{"formula": "gaseous Sb(OEt)3", "case": "name: triethoxoantimony", "xc": "PBE0-D3(BJ)//ωB97X-D3(BJ)", "remark": "not checked against measurements", "vertical ionization energy [eV]": 9.06, "adiabatic ionization energy (the cation is rearranged) [eV]": 8.22, "adiabatic electron affinity [eV]": 0.32, "anion vertical detachment energy [eV]": 2.12}
{"formula": "α-quartz SiO2", "case": "Zr_Si–F_i center, charge -1, atom: Zr with 4 O at 1.97 to 2.02 Å and 1 F at 2.01 Å, part of the defect", "xc": "PBEsol ΔSCF on r2SCAN geometries", "remark": "such values missed their lab check, which had only other elements", "core-level Zr 3d binding-energy shift (relative to Zr on Si's site at charge 0) [eV]": -1.28}
{"formula": "YNiGa", "sg": "Pnma", "case": "r2SCAN structure, axes b < a < c", "xc": "r2SCAN + spin-orbit coupling + Boltzmann transport with a constant relaxation time", "remark": "the same calculation in r2SCAN missed its lab check on Hall coefficients for a constant mean free path; a component's sign depends on the scattering that is assumed", "ordinary weak-field Hall coefficient at 295 K (negative if electron-like) (field along a) [×10⁻¹⁰ m³/C]": -1.03, "ordinary weak-field Hall coefficient at 295 K (negative if electron-like) (field along b) [×10⁻¹⁰ m³/C]": -5.94, "ordinary weak-field Hall coefficient at 295 K (negative if electron-like) (field along c) [×10⁻¹⁰ m³/C]": 0.639, "ordinary weak-field Hall coefficient at 295 K (negative if electron-like) (averaged over directions) [×10⁻¹⁰ m³/C]": -2.11}
{"formula": "monoclinic HfO2", "case": "Ti_Hf–O_i center, charge +2, atom: Hf with 8 O at 2.06 to 2.70 Å, 2.7 Å from the defect", "xc": "PBEsol ΔSCF on r2SCAN geometries", "remark": "such values missed their lab check, which had only other elements; the frozen core may make Hf's shifts 10 to 20% too large", "core-level Hf 4f binding-energy shift (relative to the perfect crystal) [eV]": 0.39}
{"formula": "the gas-phase dissociation SnCl(OH)2⁺ → Sn(OH)2⁺ + Cl", "xc": "ωB97M-V//ωB97X-D3(BJ)", "remark": "not checked against measurements", "dissociation energy at 0 K [eV]": 3.00}
{"formula": "gaseous AlBr3⁺", "case": "doublet, cation of: aluminium tribromide", "xc": "ωB97X-D3(BJ)", "harmonic wavenumber (mode 1 of 6 in ascending order) [cm-1]": 77, "harmonic wavenumber (mode 2 of 6 in ascending order) [cm-1]": 127, "harmonic wavenumber (mode 3 of 6 in ascending order) [cm-1]": 130, "harmonic wavenumber (mode 4 of 6 in ascending order) [cm-1]": 245, "harmonic wavenumber (mode 5 of 6 in ascending order) [cm-1]": 330, "harmonic wavenumber (mode 6 of 6 in ascending order) [cm-1]": 630}
{"formula": "anatase TiO2 co-doped with 1 Dy substituting for Ti and 1 interstitial H per 8 formula units", "case": "stress-free P1 structure, lowest-energy arrangement identified, parent anatase axes, a ≤ b", "xc": "PBEsol on r2SCAN+rVV10 geometries", "remark": "not checked against measurements", "mean Born effective charge of O along a [e]": -2.88, "mean Born effective charge of O along b [e]": -3.05, "mean Born effective charge of O along c [e]": -2.67, "mean Born effective charge of H along a [e]": 0.34, "mean Born effective charge of H along b [e]": 0.80, "mean Born effective charge of H along c [e]": 0.38}
{"formula": "interstitial F in a TiN(001)/a-HfO2/TiN(001) stack with an excess of 5.2 O per nm²", "case": "2.5 Å from the outermost atomic plane of the electrode at interface 1, 8.6×10¹³ cm⁻²", "xc": "GGA-PBEsol", "remark": "one site in one model; includes a wider rearrangement of the stack; only its sign was checked against measurements", "shift of the electron barrier (positive if the effective work function rises) [eV]": 0.03}
{"formula": "gas-phase reaction Co(acac)(cod) → Co(cod) + acac", "case": "acac: acetylacetonato, cod: 1,5-cyclooctadiene", "xc": "a collision-limit estimate on PBE0-D3(BJ)", "remark": "not checked against measurements; a ground state's spin is unsure", "log10 of an upper bound on the high-pressure rate constant in s⁻¹ (200 °C)": -25.8, "log10 of an upper bound on the high-pressure rate constant in s⁻¹ (300 °C)": -17.8, "log10 of an upper bound on the high-pressure rate constant in s⁻¹ (400 °C)": -12.2}
{"formula": "hexagonal NbSi2", "sg": "P6222", "case": "random distribution of interstitial oxygen, 5.8 defects per 100 lattice sites, static lattice, directionally averaged", "xc": "PBEsol + Kubo-Greenwood", "remark": "not checked against measurements", "residual resistivity [μΩ cm]": 199, "residual resistivity per defect concentration [μΩ cm per % of sites]": 34}
{"formula": "amorphous In-Ga-Zn-O (In:Ga:Zn = 1:1:4)", "case": "Zn atom (with a share of the trapped electrons; neighbours O at 1.98, 2.00 and 2.02 Å; nearest metal Zn at 2.52 Å; 1.86 Å from the defect) at an O vacancy (charge 0; the missing O was bonded to 4 Zn; nearest metals Zn at 1.5 Å, Zn at 1.8 Å, Zn at 1.9 Å, Zn at 3.2 Å and Zn at 3.3 Å)", "xc": "HSE06 on r2SCAN geometries", "remark": "such values missed their lab check; a learned potential made the glass", "quadrupole coupling C_Q of ⁶⁷Zn [MHz]": -8.5, "field-gradient asymmetry η": 0.19}
{"formula": "aqueous conversion of [Co(OH)2(H2O)4] (octahedral, quartet) to [Co(OH)2(H2O)3] (trigonal bipyramidal, quartet)", "case": "reaction balanced with liquid water", "xc": "LC-ωPBE-D3(BJ)/SMD//B3LYP-D4 with no outer waters", "remark": "not checked against measurements", "standard Gibbs energy change at 25 °C [kJ/mol]": -20.2}
{"formula": "a-Ta2O5 (4.7 OH/nm²)", "case": "reaction O-H* + Hf(MeCp)2Me2 → O-Hf(MeCp)Me2* + MeCpH (Hf(MeCp)2Me2 = dimethylbis(methylcyclopentadienyl)hafnium), at a gas pressure of 10 Pa, in a 1.27 nm² simulation cell", "xc": "transition-state theory on rev-vdW-DF2//r2SCAN+rVV10", "remark": "this method missed its lab check on sticking probabilities; one patch of a glass that a learned potential made; the slab has a lower form; with estimated vibrations", "log10 of the net rate per site in s⁻¹, ignoring competing reactions (150 °C)": -2.9, "log10 of the net rate per site in s⁻¹, ignoring competing reactions (250 °C)": -2.8, "log10 of the net rate per site in s⁻¹, ignoring competing reactions (350 °C)": -2.7, "log10 of the net rate per site in s⁻¹, ignoring competing reactions (450 °C)": -2.7}
{"formula": "a 3-atom Au cluster on Si(111), with one H on each top Si atom", "case": "lowest form found, including any reaction with the surface", "xc": "rev-vdW-DF2", "remark": "the same calculation in r2SCAN+rVV10 missed its lab check; it reacts with the surface, and a lower structure may well be missing", "binding energy per atom against isolated adatoms (positive if bound) [eV]": 1.37, "energy per atom relative to the bulk metal [eV]": 1.05, "binding energy per atom against free atoms (positive if bound) [eV]": 2.32}
{"formula": "Si-terminated C54-TiSi2(111) surface with one Si atom at 3.1 Å depth replaced by Nb", "case": "a < b < c setting", "xc": "BEEF-vdW on rescaled rev-vdW-DF2 geometries", "remark": "the same calculation in rev-vdW-DF2 missed its lab check on pure metals; the clean surface is partly reconstructed", "substitution energy (Nb taken from solid Nb, Si returned to solid Si) [eV]": 0.90, "segregation energy (from the like site 4.4 Å deep, negative if this site is favored) [eV]": -0.57}
{"formula": "surface reaction Al(C2H5)2_ads → Al(C2H5)_ads + C2H5_ads at the Al/Ni-terminated (110) surface of NiAl", "xc": "rev-vdW-DF2", "remark": "this method missed its lab check; the saddle has no imaginary mode on a rigid slab", "activation barrier from the adsorbed reactant [eV]": 0.43}
{"formula": "interstitial C at the asymmetric 86° grain boundary (8 -9 1 5)/(4 -3 -1 -15) in hcp Ru", "case": "site ranked 8 of 84 from the most stable by a learned potential, 0.97 solute atoms per nm²", "xc": "LAK + Landauer transport", "remark": "the same calculation in r2SCAN missed its lab check on pure metals' clean boundaries", "specific resistance added to the clean boundary's [fΩ m²]": 0.012, "specific resistance [fΩ m²]": 0.834, "mean electron reflection probability (incident from the (8 -9 1 5) grain) [%]": 54.9, "mean electron reflection probability (incident from the (4 -3 -1 -15) grain) [%]": 60.8, "Landauer conductance per area [×10¹⁵ S/m²]": 0.6933}
{"formula": "H-covered silicon (001) surface with 2×1 periodicity, apart from the reaction site, containing one subsurface C atom just under the reaction site", "case": "reaction SiHCl3(g) → SiHCl2* + Cl* (dissociative adsorption) at the two atoms of one dimer (bare Si and bare Si), surface cell area 2.36 nm²", "xc": "transition-state theory on rev-vdW-DF2//r2SCAN+rVV10", "remark": "r2SCAN+rVV10 missed its lab check on barriers", "log10 of the rate of crossing the barrier in s⁻¹ (from the gas at 1 Torr, per free site, 400 °C)": 2.3, "log10 of the rate of crossing the barrier in s⁻¹ (from the gas at 1 Torr, per free site, 600 °C)": 2.1, "log10 of the rate of crossing the barrier in s⁻¹ (from the gas at 1 Torr, per free site, 800 °C)": 2.0, "log10 of the rate of crossing the barrier in s⁻¹ (from the gas at 1 Torr, per free site, 1000 °C)": 2.0, "log10 of the rate constant of crossing the barrier in s⁻¹ (from the adsorbed state, 400 °C)": 10.5, "log10 of the rate constant of crossing the barrier in s⁻¹ (from the adsorbed state, 600 °C)": 10.8}
{"formula": "tetragonal MoSi2", "sg": "I4/mmm", "case": "C11b phase, tensile loading in the [100] direction with the other stresses relaxed, hydrostatic pressure fixed at 4 GPa, stress and strain measured from the hydrostatically loaded state", "xc": "r²SCAN", "remark": "past the first instability in r2SCAN", "strain enthalpy (at 15% tensile strain) [meV/atom]": 283.3, "strain enthalpy (at 16.2% tensile strain) [meV/atom]": 322.4, "strain enthalpy (at 17.5% tensile strain) [meV/atom]": 364.5, "strain enthalpy (at 20% tensile strain) [meV/atom]": 435.8}
{"formula": "Hf in place of Al at the 180° domain wall on (21-30) in wurtzite AlN", "case": "an IDB* with a kink every 2½ cells, whose step moves those kinks, at +2% biaxial strain across the polar axis, charge +1, one defect per 82 Å² of wall", "xc": "r2SCAN on r2SCAN+rVV10 geometries", "remark": "not checked against measurements; uncorrected for its images' field, which can attract the wall", "binding energy to the wall (positive if they attract) [eV]": 0.086, "size of its energy difference between the two domains [eV]": 0.000}
{"formula": "Ca-doped antipolar orthorhombic Pbca ZrO2 with 3.12% Ca on the cation sites and 1.56% charge-compensating O vacancies on the O sites", "case": "in-plane lattice fixed to the polar phase's (001) plane at -1% biaxial strain, most stable orientation of this phase, one Zr31CaO63 special quasirandom structure", "xc": "r2SCAN+rVV10", "remark": "not checked against measurements", "theoretical band gap (counting any defect levels) [eV]": 4.05}
{"formula": "O-vacancy defect near the Hf0.5Zr0.5O2(100) (orthorhombic)/SiO2 (amorphous) interface", "case": "1.8 Å into the orthorhombic Hf0.5Zr0.5O2 from interface 1, total charge 0, reaction: the O vacancy + H2 → 2 H on its cations", "xc": "r2SCAN+rVV10", "remark": "one path at one site in one model; not checked against measurements", "forward barrier [eV]": 0.39, "reverse barrier [eV]": 1.53, "reaction energy (final less initial state) [eV]": -1.14}
{"formula": "amorphous In-Ga-Zn-O (In:Ga:Zn = 10:1:1)", "case": "O atom (bonded to 4 In; 3.24 Å from the defect) at an O vacancy holding one H (charge -1; as H on metal; the missing O was bonded to 3 In; nearest metals In at 2.1 Å, In at 2.2 Å, In at 2.3 Å, In at 2.6 Å and In at 3.6 Å)", "xc": "r²SCAN", "remark": "such values missed their lab check; a learned potential made the glass; it may ionize in a larger cell; metals trap two of the electrons, and in HSE06 such forms are almost never as stable as charge +1", "quadrupole coupling C_Q of ¹⁷O [MHz]": -2.73, "field-gradient asymmetry η": 0.11}
{"formula": "wurtzite AlN with B on 8.33% of the cation sites", "case": "(0001) film at +1% biaxial strain, one quasi-random Al44B4N48 cell", "xc": "LDA", "remark": "not checked against measurements", "static permittivity perpendicular to c (at fixed strain)": 8.58, "static permittivity along c (at fixed strain)": 10.08}